Calculated properties

1. alpha-quartz SiO$_{2}$, C substitutional on Si next to the O self-interstitial (C$_\text{Si}$–O$_\text{i}$), charge 0, C1 symmetry, local vibrational mode: the highest of 5, in a phonon gap: HSE06 at r2SCAN's lattice (remark: its lab check passed, but had no case like this) harmonic wavenumber 1088 cm⁻¹
2. clean 2×1-reconstructed Si(001) surface, band of the scissor of SiH2 bonded to Si (mixed with the scissor of SiH2 bonded to Ge and Si; one mode per cell) at the reacting site after the step Si2H6(g) → Si2H5* + H* (at the two atoms of one dimer (bare Si and bare Ge)), cell covering 2.4 square nanometres: PBEsol (remark: the product may have lower forms) harmonic wavenumber 842 cm⁻¹
3. beta-Si$_{3}$N$_{4}$, Mg substitutional on Si (Mg$_\text{Si}$), charge -2, Cs symmetry, local vibrational mode: the highest of 3, mostly of atoms other than the defect's Mg: r2SCAN harmonic wavenumber 1215 cm⁻¹
4. hydroxylated monoclinic HfO2(001), with 7.6 bridging OH per nm², band of the antisymmetric Si-C stretch of CH3 bonded to Si (mixed with the rock of CH3 bonded to Si; one mode per cell) at the reacting site after the step O-H* + SiMe3(NMe2) → O-SiMe3* + HNMe2, 1.1 nm² cell: PBEsol (remark: such values missed their lab check in r2SCAN+rVV10; the product may have lower forms) harmonic wavenumber 665 cm⁻¹